When the (101) surface of PdAg4Zn5 in P4/mmm (9.1 Å film) is calculated with LDA (remark: doubtful: it includes the strain energy of another functional's geometry), the surface energy γ is 1.81 J/m². We ran HSE06 on tungsten on the germanium site in thortveitite-type Sc2Ge2O7 (1/6 substitution) and found that its lattice parameter a is 6.534 Å, its unit-cell edge length b is 8.754 Å, its length of lattice vector c is 5.006 Å, its average nearest-neighbor distance at the 4-coordinate dopant site is 1.903 Å and its change in average atomic volume is 1.946 %. When zinc on the gold site in Sc3CoAu2 in P4/mmm (with 12.5% zinc) is calculated with PBEsol (remark: doubtful), the total magnetization of the cell is 1.411 Bohr magnetons and the largest on-site spin moment is 0.656 Bohr magnetons. We ran PBEsol+DMFT on the CuAlF6(11-20) surface in R-3 (7.3 Å thick) and found that its calculated VBM–CBM gap is 4.16 eV. We ran r²SCAN on Ti2Ru6B in Fm-3m and found that its N(E) within ~0.4 eV of E_F is 1.054 states/eV per atom. When the RhCu5Al6(0 1 0) surface in Cmmm (12.6 Å thick) is calculated with optB88-vdW, the work function φ is 4.77 eV. We ran HSE12 on tellurium on the antimony site (site 2 of 4) in In3Ga2PSb4 in R3m (1/16 substitution) and found that its N(E) within ~0.4 eV of E_F is 0.075 states/eV per atom. We ran vdW-DF-C09 on the ordered Mg0.8Cd0.2Te(11-20) surface in R3m (9.1 Å thick) and found that its valence band maximum below the vacuum level is 5.74 eV. When the Rb3LuF6(0 1 0) surface in C2/m (13.1 Å thick) is calculated with r²SCAN, the valence band maximum below the vacuum level is 6.67 eV. When the Pt4Cu5Al(1 0 0) surface in P-1 (8.4 Å thick) is calculated with BEEF-vdW (remark: doubtful: it includes the strain energy of another functional's geometry), the surface energy γ is 1.64 J/m². When HfTiV3Mo2 in C2/m is calculated with HSE12s, the calculated VBM–CBM gap is 0.00 eV. When the (001) surface of Bi2O2Se in C2/c (11.5 Å film) is calculated with LDA, the surface energy γ is 0.65 J/m². We ran r²SCAN on a neutral molybdenum-site vacancy (site 3 of 3) in ordered W0.5Mo1.5N in P-4m2 (cell size N_atoms = 24) and found that its avg. 1NN radial relaxation around the defect (+ outward, − inward) is -0.026 Å and its largest host-atom relaxation distance is 0.170 Å. We ran PBEsol on the Fe6Co(1 1 0) surface in I4/mmm (5.9 Å thick) and found that its N(E) within ~0.2 eV of E_F is 1.000 states/eV per atom, its spin polarization near the Fermi level is -31.08 % and its largest on-site spin moment is 2.740 Bohr magnetons. When neutral antisite palladium on the tin sublattice in Pd4NiCuSn2 in Pmmm (cell size N_atoms = 32) is calculated with vdW-DF2 (remark: doubtful: the average over energy may be far from the value at the Fermi level itself, and can even change the other way), the N(E) within ~0.4 eV of E_F is 0.465 states/eV per atom. When La substituting for Ba in BaCrS2 in P4/nmm (1 in 8) is calculated with PET-OMat-S (machine-learned potential), the substitutional energy is 0.24 eV.